Simulation summary

| crystal | space group | theory | remark | result |
|---|---|---|---|---|
| CaS2Sc | R-3m | DFT (r2SCAN) | metallic, and in good metals electrons carry most of the heat | carrier thermal conductivity at 300 K according to the Wiedemann–Franz law 30 W m-1 K-1; Pugh's ductility index (B/G) 1.43; compressional wave velocity 7.13 km/s; shear-wave speed cs 4.29 km/s; mean sound speed 4.74 km/s; θ_Debye 521 K; theoretical minimum κL 1.2 W m-1 K-1 |
| AlN4Ti3 | Pm-3m | DFT (r2SCAN) | metallic, and in good metals electrons carry most of the heat | carrier thermal conductivity at 300 K according to the Wiedemann–Franz law 33 W m-1 K-1; Pugh's ductility index (B/G) 1.43; compressional wave velocity 10.4 km/s; shear-wave speed cs 6.28 km/s; mean sound speed 6.95 km/s; θ_Debye 985 K; theoretical minimum κL 2.9 W m-1 K-1 |
| LaNiZn | P-62m | DFT (r2SCAN) | metallic, and in good metals electrons carry most of the heat | carrier thermal conductivity at 300 K according to the Wiedemann–Franz law 9.9 W m-1 K-1; Pugh's ductility index (B/G) 3.16; compressional wave velocity 3.78 km/s; shear-wave speed cs 1.78 km/s; mean sound speed 2.00 km/s; θ_Debye 221 K; theoretical minimum κL 0.56 W m-1 K-1 |
| Hf2InTa | P4/mmm | DFT (r2SCAN) | metallic, and in good metals electrons carry most of the heat | electronic contribution to the thermal conductivity (WF law, PBEsol, 300 K) 17 W m-1 K-1; Pugh's ductility index (B/G) 2.81; compressional wave velocity 3.73 km/s; shear-wave speed cs 1.83 km/s; mean sound speed 2.06 km/s; θ_Debye 223 K; theoretical minimum κL 0.54 W m-1 K-1 |